DFT results

SrCaLa4O8 (Amm2, No. 38); DFT-r2SCAN; electron effective mass 0.91 mₑ
C2Br6Zn (P21/c, No. 14), at 2 GPa; rVV10; electron effective mass 0.86 mₑ
C12H8O4S4 (C2221); rVV10; electron effective mass 1.82 mₑ
ScHfNO2 (I212121, No. 24), +2% (001) biaxial strain; DFT-r2SCAN; electron effective mass 0.72 mₑ
Hf2N2Se (P63/mmc, No. 194); DFT (LDA); electron effective mass 0.42 mₑ
W3MoS8 (Imm2, No. 44); r2SCAN+rVV10 (remark: doubtful); electron effective mass 0.58 mₑ
B5N3PAs (Imm2); DFT-PBEsol; electron effective mass 0.31 mₑ
Sr4As2ClBr (P-1, No. 2), at 6 GPa; DFT-r2SCAN; electron effective mass 0.30 mₑ